Computed values

| compound | space group | case | theory | nearest-neighbor Mn-S distance (charge state 0) [angstrom] | off-centre displacement of the Mn atom at charge 0 [angstrom] | nearest-neighbor Mn-S distance (charge state -1) [angstrom] | off-centre displacement of the Mn atom at charge -1 [angstrom] |
|---|---|---|---|---|---|---|---|
| 1T-HfS2 | P-3m1 | Mn on Hf's site | r2SCAN+rVV10 | 2.39 | 0.01 | 2.38 | 0.00 |